r²SCAN+U run on CuMnO2 [C2/m] finished: r2SCAN+U BTE phonon MFP at 50% thermal conductivity accumulation at room temperature = 64.7 nm, four-phonon scattering fraction for heat-carrying modes at room temperature from the Boltzmann transport equation with r2SCAN+U = 14.5 %
r²SCAN+U run on MgNi2O4 [I4_1/amd, tetragonal] finished: r2SCAN+U BTE phonon MFP at 50% thermal conductivity accumulation at room temperature = 78.5 nm, four-phonon scattering fraction for heat-carrying modes at room temperature from the Boltzmann transport equation with r2SCAN+U = 2.3 %, gain in phonon thermal conductivity at room temperature with a single isotope per element (r2SCAN with a Hubbard U) = 1.92 %
r²SCAN+U run on BaV3O8 [P2_1/m, monoclinic] finished: r2SCAN+U BTE phonon MFP at 50% thermal conductivity accumulation at room temperature = 1.2 nm, four-phonon scattering fraction for heat-carrying modes at room temperature from the Boltzmann transport equation with r2SCAN+U = 25.9 %, gain in phonon thermal conductivity at room temperature with a single isotope per element (r2SCAN with a Hubbard U) = 0.06 %
r²SCAN+U run on α-sodium ferrite finished: r2SCAN+U BTE phonon MFP at 50% thermal conductivity accumulation at room temperature = 20.0 nm, four-phonon scattering fraction for heat-carrying modes at room temperature from the Boltzmann transport equation with r2SCAN+U = 6.7 %
r²SCAN+U run on calcite-type vanadium borate finished: r2SCAN+U BTE phonon MFP at 50% thermal conductivity accumulation at room temperature = 42.8 nm, four-phonon scattering fraction for heat-carrying modes at room temperature from the Boltzmann transport equation with r2SCAN+U = 3.3 %, κ_L/κ_L,bulk for 50 nm grains at room temperature (r2SCAN+U) = 51.4 %
r²SCAN+U run on RaMn2O(AsO4)2 [C2, monoclinic] finished: r2SCAN+U BTE phonon MFP at 50% thermal conductivity accumulation at room temperature = 24.0 nm, four-phonon scattering fraction for heat-carrying modes at room temperature from the Boltzmann transport equation with r2SCAN+U = 7.3 %
r²SCAN+U run on pyrophanite (MnTiO3) [R-3] finished: r2SCAN+U BTE phonon MFP at 50% thermal conductivity accumulation at room temperature = 48.3 nm, four-phonon scattering fraction for heat-carrying modes at room temperature from the Boltzmann transport equation with r2SCAN+U = 6.5 %
r²SCAN+U run on pyroxene SrCoGe2O6 finished: r2SCAN+U BTE phonon MFP at 50% thermal conductivity accumulation at room temperature = 34.7 nm, four-phonon scattering fraction for heat-carrying modes at room temperature from the Boltzmann transport equation with r2SCAN+U = 4.7 %
r²SCAN+U run on Sr12Mn6O23 [P-1] finished: r2SCAN+U BTE phonon MFP at 50% thermal conductivity accumulation at room temperature = 55.9 nm, four-phonon scattering fraction for heat-carrying modes at room temperature from the Boltzmann transport equation with r2SCAN+U = 4.0 %
r²SCAN+U run on Mg4VO5 [I4/m, tetragonal] finished: r2SCAN+U BTE phonon MFP at 50% thermal conductivity accumulation at room temperature = 71.1 nm, four-phonon scattering fraction for heat-carrying modes at room temperature from the Boltzmann transport equation with r2SCAN+U = 6.2 %, gain in phonon thermal conductivity at room temperature with a single isotope per element (r2SCAN with a Hubbard U) = 5.2 %
r²SCAN+U run on Ba2NiUO6 [Fm-3m, cubic] finished: r2SCAN+U BTE phonon MFP at 50% thermal conductivity accumulation at room temperature = 8.8 nm, four-phonon scattering fraction for heat-carrying modes at room temperature from the Boltzmann transport equation with r2SCAN+U = 12.8 %
r²SCAN+U run on MnTeO3 [Pnma] finished: r2SCAN+U BTE phonon MFP at 50% thermal conductivity accumulation at room temperature = 12.8 nm, four-phonon scattering fraction for heat-carrying modes at room temperature from the Boltzmann transport equation with r2SCAN+U = 8.0 %
r²SCAN+U run on Sm2MnTiO6 [P21/c] finished: r2SCAN+U BTE phonon MFP at 50% thermal conductivity accumulation at room temperature = 49.3 nm, four-phonon scattering fraction for heat-carrying modes at room temperature from the Boltzmann transport equation with r2SCAN+U = 9.5 %, gain in phonon thermal conductivity at room temperature with a single isotope per element (r2SCAN with a Hubbard U) = 0.81 %
r²SCAN+U run on Hg2Mn3O8 [C2/m, monoclinic] finished: r2SCAN+U BTE phonon MFP at 50% thermal conductivity accumulation at room temperature = 23.8 nm, four-phonon scattering fraction for heat-carrying modes at room temperature from the Boltzmann transport equation with r2SCAN+U = 8.0 %
r²SCAN+U run on Li4Fe(As3O9)2·4H2O [P-1, triclinic] finished: r2SCAN+U BTE phonon MFP at 50% thermal conductivity accumulation at room temperature = 7.8 nm, four-phonon scattering fraction for heat-carrying modes at room temperature from the Boltzmann transport equation with r2SCAN+U = 19.9 %
r²SCAN+U run on NiAlW2O8 [P1, triclinic] finished: r2SCAN+U BTE phonon MFP at 50% thermal conductivity accumulation at room temperature = 65.9 nm, four-phonon scattering fraction for heat-carrying modes at room temperature from the Boltzmann transport equation with r2SCAN+U = 2.2 %
r²SCAN+U run on Ni2Ge3O8 [C2/m] finished: r2SCAN+U BTE phonon MFP at 50% thermal conductivity accumulation at room temperature = 102.3 nm, four-phonon scattering fraction for heat-carrying modes at room temperature from the Boltzmann transport equation with r2SCAN+U = 3.0 %, κ_L/κ_L,bulk for 50 nm grains at room temperature (r2SCAN+U) = 39.1 %
r²SCAN+U run on Mg30CoAlO32 [P4/mmm] finished: r2SCAN+U BTE phonon MFP at 50% thermal conductivity accumulation at room temperature = 255.1 nm, four-phonon scattering fraction for heat-carrying modes at room temperature from the Boltzmann transport equation with r2SCAN+U = 3.8 %
r²SCAN+U run on copper metavanadate [P-1, triclinic] finished: r2SCAN+U BTE phonon MFP at 50% thermal conductivity accumulation at room temperature = 6.0 nm, four-phonon scattering fraction for heat-carrying modes at room temperature from the Boltzmann transport equation with r2SCAN+U = 16.0 %
r²SCAN+U run on schafarzikite-type NiSb2O4 finished: r2SCAN+U BTE phonon MFP at 50% thermal conductivity accumulation at room temperature = 21.8 nm, four-phonon scattering fraction for heat-carrying modes at room temperature from the Boltzmann transport equation with r2SCAN+U = 21.0 %
r²SCAN+U run on iron(II) aluminate [I4_1/amd, tetragonal] finished: r2SCAN+U BTE phonon MFP at 50% thermal conductivity accumulation at room temperature = 54.1 nm, four-phonon scattering fraction for heat-carrying modes at room temperature from the Boltzmann transport equation with r2SCAN+U = 5.0 %
r²SCAN+U run on TiV2O6 [Cm, monoclinic] finished: r2SCAN+U BTE phonon MFP at 50% thermal conductivity accumulation at room temperature = 58.5 nm, four-phonon scattering fraction for heat-carrying modes at room temperature from the Boltzmann transport equation with r2SCAN+U = 5.3 %, gain in phonon thermal conductivity at room temperature with a single isotope per element (r2SCAN with a Hubbard U) = 0.14 %
r²SCAN+U run on MnZr2O6 [C2/m] finished: r2SCAN+U BTE phonon MFP at 50% thermal conductivity accumulation at room temperature = 46.0 nm, four-phonon scattering fraction for heat-carrying modes at room temperature from the Boltzmann transport equation with r2SCAN+U = 2.8 %
r²SCAN+U run on ZnNi9O10 [P-1, triclinic] finished: r2SCAN+U BTE phonon MFP at 50% thermal conductivity accumulation at room temperature = 89.2 nm, four-phonon scattering fraction for heat-carrying modes at room temperature from the Boltzmann transport equation with r2SCAN+U = 6.0 %